Calculated properties

Within AM05, the neutral vacancy (site 2 of 2) in dhcp aluminium (supercell of 36 atoms) is found to have a D(E) averaged from about 0.4 eV below to about 0.4 eV above EF of 0.413 states/eV per atom.

Within DFT-PBEsol, CsRbSb2O6 (Fm-3m) is found to have a D(E) averaged from about 0.4 eV below to about 0.4 eV above EF of 0.184 states/eV per atom.

In replacing Sn in α-stannous oxide (P4/nmm) (1 out of 16) was studied in rVV10, where its D(E) averaged from about 0.4 eV below to about 0.4 eV above EF equals 0.099 states/eV per atom.

Within DFT-PBEsol, Au replacing Ag (14-fold site) in Mg3Ag4In intermetallic (R-3m) (1 out of 16) is found to have a D(E) averaged from about 0.4 eV below to about 0.4 eV above EF of 0.262 states/eV per atom.

Within DFT-PBEsol, Zn replacing Ni in iron nickel boride Fe3NiB2 (Cmcm) (1 out of 4) is found to have a D(E) averaged from about 0.4 eV below to about 0.4 eV above EF of 0.831 states/eV per atom, a spin polarisation near the Fermi level of -17.88 %, a cell spin magnetic moment of 20.55 μ_B and a largest local magnetic moment (spin contribution) of 1.819 μ_B.

As substituting for Si (site 2 of 2) in SnGe5Si2 (P3m1) (1 in 8) was studied in DFT (LDA), where its D(E) averaged from about 0.4 eV below to about 0.4 eV above EF equals 0.129 states/eV per atom.

Within DFT-r2SCAN, Ta4Nb2C2N (P1) is found to have a D(E) averaged from about 0.4 eV below to about 0.4 eV above EF of 0.328 states/eV per atom and a formation energy referenced to the Cm phases of Ta4Nb2N3 and Ta4Nb2C3 of -13.52 meV per atom.

Within DFT-PBEsol, a neutral missing C atom (site 2 of 2) in zirconium aluminum carbide Zr5Al2C3 (C2/m) (supercell of 30 atoms) is found to have a D(E) averaged from about 0.4 eV below to about 0.4 eV above EF of 0.441 states/eV per atom.

LuScOs4 intermetallic (P63mc) was studied in MS2, where its D(E) averaged from about 0.4 eV below to about 0.4 eV above EF equals 0.888 states/eV per atom.

Within PBE+rVV10L, neutral interstitial N in rock-salt hafnium mononitride (supercell of 32 atoms) is found to have a D(E) averaged from about 0.4 eV below to about 0.4 eV above EF of 0.290 states/eV per atom.

Within revTPSS, C40 niobium disilicide (P6222) is found to have a D(E) averaged from about 0.4 eV below to about 0.4 eV above EF of 0.321 states/eV per atom.

Within vdW-DF-C09, a neutral missing In atom (site 1 of 2) in indium gallium antimonide In2GaSb3 (P3m1) (supercell of 24 atoms) is found to have a D(E) averaged from about 0.4 eV below to about 0.4 eV above EF of 0.351 states/eV per atom.

Ta replacing Nb in niobium tungsten carbide NbWC (P4/nmm) (1 out of 8) was studied in DFT-r2SCAN, where its D(E) averaged from about 0.4 eV below to about 0.4 eV above EF equals 0.478 states/eV per atom.

Within DFT (LDA), Co9S8 (nonacobalt octasulfide) (I4/mmm) is found to have a D(E) averaged from about 0.4 eV below to about 0.4 eV above EF of 0.452 states/eV per atom.

Within r²SCAN+SOC, Tl replacing Sn (site 2 of 5) in Sn5Ge2Si3 (R3m) (20% Tl-doped) is found to have a D(E) averaged from about 0.4 eV below to about 0.4 eV above EF of 0.341 states/eV per atom.

Within DFT (LDA), Ge replacing Al (next to 6 Al, 2 Cu, 2 Mo and 2 W) in WMoCuAl5 intermetallic (P4/mmm) (20% Ge-doped) (remark: doubtful) is found to have a D(E) averaged from about 0.4 eV below to about 0.4 eV above EF of 0.395 states/eV per atom.

Within DFT-PBEsol, VSnO4 (Cmmm) is found to have a D(E) averaged from about 0.4 eV below to about 0.4 eV above EF of 0.346 states/eV per atom, a spin polarisation near the Fermi level of 97.82 % and a largest local magnetic moment (spin contribution) of 1.000 μ_B.

Within rev-vdW-DF2, As replacing Ge (site 1 of 3) in barium germanide BaGe5 (Imma) (3.33% As-doped) is found to have a D(E) averaged from about 0.4 eV below to about 0.4 eV above EF of 0.311 states/eV per atom.

Neutral interstitial Cu in Cu (copper) (I4/mmm) (biaxially strained by -0.8% in the (001) plane, cell of 27 atoms) was studied in DFT-PBE (remark: doubtful), where its D(E) averaged from about 0.4 eV below to about 0.4 eV above EF equals 0.272 states/eV per atom.

Ga6As2PSb3 (P31m) was studied in DFT-PBE, where its D(E) averaged from about 0.4 eV below to about 0.4 eV above EF equals 0.061 states/eV per atom and its formation energy referenced to the P3m1 phases of Ga2AsSb and Ga2PSb equals -1.373 meV per atom.

Within WC, GeGa2Sb2Te7 (P3m1) is found to have a D(E) averaged from about 0.4 eV below to about 0.4 eV above EF of 0.413 states/eV per atom.

Within DFT-r2SCAN, W substituting for Ti in SiTiN2 (R-3m) (1 in 7) is found to have a D(E) averaged from about 0.4 eV below to about 0.4 eV above EF of 0.240 states/eV per atom.

the iridium palladium nickel silicide Ir2PdNiSi4 (Pm) was studied in PW91, where its D(E) averaged from about 0.4 eV below to about 0.4 eV above EF equals 0.260 states/eV per atom.

Within DFT-PBEsol, a neutral missing Ni atom (next to 4 Mn, 6 Ni and 2 Pt) in Mn2PtNi5 intermetallic (P4/mmm) (supercell of 32 atoms) (remark: doubtful) is found to have a D(E) averaged from about 0.4 eV below to about 0.4 eV above EF of 1.042 states/eV per atom and a spin polarisation near the Fermi level of 14.00 %.